calcite-type iron(III) borate in R-3c, FM
functional: LDA
net magnetization: 0.84 μ_B/atom

Fe<sub>5</sub>Co<sub>2</sub>Pd<sub>3</sub> in P4/mmm
functional: PBE
net magnetization: 1.89 μ_B/atom

Co<sub>4</sub>AlGe in P-6m2
functional: PBE
net magnetization: 0.50 μ_B/atom

cubic perovskite SrVO<sub>3</sub>, FM
functional: PBEsol
remark: doubtful
net magnetization: 0.06 μ_B/atom

magnesium chromite in I4<sub>1</sub>/amd
functional: PBEsol0
net magnetization: 0.00 μ_B/atom

AgLiMnS<sub>2</sub> in I-4m2
functional: PBEsol
remark: not the ground state
net magnetization: 0.92 μ_B/atom

CrHfCN in P4/mmm
functional: r²SCAN
net magnetization: 0.64 μ_B/atom

YNiF6 in P42/mcm
functional: r²SCAN
net magnetization: 0.38 μ_B/atom

ordered CoSi<sub>0.5</sub>Ge<sub>0.5</sub> in P4/mmm, uniaxial [110] strain of +2%, laterally clamped
functional: PBEsol
net magnetization: 0.31 μ_B/atom

CaTi<sub>3</sub>O<sub>6</sub> in P4/mmm, keeping the BaTi<sub>3</sub>O<sub>6</sub> lattice
functional: PBEsol
net magnetization: 0.19 μ_B/atom

La2RuVO6 in P4/mmm
functional: r²SCAN
remark: doubtful
net magnetization: 0.02 μ_B/atom

MnFe2Ni9 in P4/mmm, +1% biaxial strain in the (001) plane
functional: PBE
net magnetization: 1.19 μ_B/atom

Nb<sub>2</sub>VN<sub>3</sub> in Immm, 3 GPa
functional: PW91
net magnetization: 0.17 μ_B/atom

Gd<sub>3</sub>CoAu<sub>5</sub> in R-3
functional: PBE+U
net magnetization: 2.27 μ_B/atom

W2Co3Ag in R-3m
functional: revTPSS
net magnetization: 0.91 μ_B/atom

tetragonal perovskite monostrontium ruthenate in I4/mcm, +1.5% equibiaxial strain in (110)
functional: LDA (VWN)
net magnetization: 0.26 μ_B/atom
lab value: unstrained SrRuO3 (orthorhombic): saturation moment per atom 0.28 μB (low temperature)